We ran r²SCAN with independent particles and HSE06's gap, at long wavelengths on rhombohedral ZnAl₃ZrN₅ (space group No. 160) (gap: HSE06, wavelength: 589, thickness: 500) and found that its long-wavelength refractive index (IPA) is 2.31 and its independent-particle birefringence Δn in the long-wavelength limit is 0.029.

We ran r²SCAN+U with independent particles and HSE06's gap, at long wavelengths on hexagonal cuprous ferrite (gap: HSE06, wavelength: 589, thickness: 30) and found that its long-wavelength refractive index (IPA) is 2.58 and its independent-particle birefringence Δn in the long-wavelength limit is 0.108.